First-principles data

Ta9As2Te16 (P1, No. 1), middle pair
functional: r2SCAN+D3(BJ)
minimum distance between the two arsenic atoms: 3.556 angstrom